Computed values

When Fe1 Rh1 Zr2 (space group P4/mmm) is calculated with DFT-r2SCAN, the electric field gradient (EFG) V$_{zz}$ at zirconium nuclei is 0.80 ×10²¹ V/m², the η$_Q$(Zr) is 0.14, the modulus of the zirconium nuclear quadrupole coupling e²Qq/h is 3.39 MHz, the highest NQR transition frequency for Zr is 1.01 MHz, the electric field gradient (EFG) V$_{zz}$ at iron nuclei is -0.70 ×10²¹ V/m² and the η$_Q$(Fe) is 0.00.
We ran r2SCAN+rVV10 shifted to the HSE06 gap on C$_6$H$_{14}$CuN$_2$O$_5$ (space group C2/c) and found that its direct-transition absorption onset at α = 1 × 10⁴ cm⁻¹ is 5.72 eV, its theoretical absorption edge offset above E$_g$ is 1.45 eV, its direct-transition absorption onset at α = 10 × 10⁴ cm⁻¹ is 5.81 eV, its α at 589 nm (direct transitions only) is 0.00 per μm and its photovoltaic efficiency limit of a 0.5 μm film from direct optical transitions is 0.0 %.
When Al12 Au1 Mg16 (space group Cm) is calculated with DFT-r2SCAN, the number of electrons in occupied 5d states per Au atom is 9.7, the occupied Au 5d band center relative to the Fermi level is -5.56 eV, the number of electrons in occupied 3p states per Al atom is 3.0 and the occupied Al 3p band center relative to the Fermi level is -3.29 eV.
When CuInPuS3 (space group Cmcm) is calculated with DFT-r2SCAN, the nearest-neighbour Cu–S distance is 2.29 angstrom, the nearest-neighbour Pu–S distance is 2.70 angstrom and the nearest-neighbour In–S distance is 3.21 angstrom.
When Ca1 Cl1 H1 O1 (space group P3m1) is calculated with r2SCAN+SOC, the spin-splitting energy ΔE (VB) is 0.00 meV and the energy separation of the spin-split conduction bands is 0.00 meV.
We ran DFT-r2SCAN on In6 Sr5 Y1 (space group Immm) and found that its ε$_1$ at 633 nm is -6.7 and its imaginary part of the dielectric function at 633 nm is 17.
When Ba3Y2MoO9 (space group C2/c) is calculated with DFT-r2SCAN, the ρ$_{calc}$ is 5.96 g cm⁻³.
We ran DFT-r2SCAN on EuNiIn4 (space group Cmcm) and found that its Eu 5d projected DOS at the Fermi level (states/eV per Eu atom) is 0.34, its Eu 4f projected DOS at the Fermi level (states/eV per Eu atom) is 0.45, its Ni 3d projected DOS at the Fermi level (states/eV per Ni atom) is 0.34, its In 5s projected DOS at the Fermi level (states/eV per In atom) is 0.058 and its In 5p projected DOS at the Fermi level (states/eV per In atom) is 0.22.
When Ca1 Cu1 Sr1 (space group C2/m) is calculated with DFT-r2SCAN, the shear modulus μ is 11.2 GPa, the modulus of elasticity is 28.6 GPa, the Poisson's coefficient ν is 0.28, the ρ$_{calc}$ is 3.16 g cm⁻³, the bulk modulus is 21.1 GPa and the universal anisotropy index A^U is 1.0.
We ran DFT-r2SCAN on La2AuZn3Ge4 (space group P-4m2) and found that its interband imaginary permittivity ε″ at 3 eV is 17 and its interband imaginary permittivity ε″ at 5 eV is 7.2.
We ran DFT-r2SCAN on ScAuSb2 (space group P4/nmm) and found that its bulk modulus B is 80 GPa.
When the 155Gd Mössbauer spectrum of GdYCr2O8 (space group I-4m2) is calculated with DFT-r2SCAN, the isomer shift δ at the Gd site referred to a source embedded in SmPd$_3$ is 0.57 mm/s, the nuclear quadrupole coupling constant of gadolinium is 1.44 mm/s, the electric field gradient (EFG) V$_{zz}$ at gadolinium nuclei is 3.27 ×10²¹ V/m² and the η$_Q$(Gd) is 0.00.